r2SCAN+rVV10 run on a-La0.75Mg0.25O1.12N0.17 (remark: a learned potential made the glass; this method failed its lab check; its conductivities tend to be low) finished: vibrational thermal conductivity at 100 K in the Allen–Feldman model = 0.417 W/m-K, vibrational thermal conductivity at 150 K in the Allen–Feldman model = 0.554 W/m-K, vibrational thermal conductivity at 200 K in the Allen–Feldman model = 0.644 W/m-K, vibrational thermal conductivity at 250 K in the Allen–Feldman model = 0.702 W/m-K, vibrational thermal conductivity at 400 K in the Allen–Feldman model = 0.785 W/m-K, vibrational thermal conductivity at 500 K in the Allen–Feldman model = 0.809 W/m-K
r2SCAN+rVV10 run on amorphous Zn69Hf26Si5 oxide (remark: a learned potential made the glass; this method failed its lab check; its conductivities tend to be low) finished: vibrational thermal conductivity at 100 K in the Allen–Feldman model = 0.418 W/m-K, vibrational thermal conductivity at 150 K in the Allen–Feldman model = 0.544 W/m-K, vibrational thermal conductivity at 200 K in the Allen–Feldman model = 0.631 W/m-K, vibrational thermal conductivity at 250 K in the Allen–Feldman model = 0.691 W/m-K, vibrational thermal conductivity at 400 K in the Allen–Feldman model = 0.785 W/m-K, vibrational thermal conductivity at 500 K in the Allen–Feldman model = 0.813 W/m-K